First-principles data

According to PET-MAD-S 1.6 (machine-learned potential), InGaPAs (P3m1, no. 156) (-1% uniaxial strain along [0001]) has a volume of 24 Å³/atom.
At the PBE level, ScCo6Ge6 (P6/mmm, no. 191) (remark: doubtful) shows a density of states within about 0.4 eV of the Fermi level of 0.733 states/eV per atom.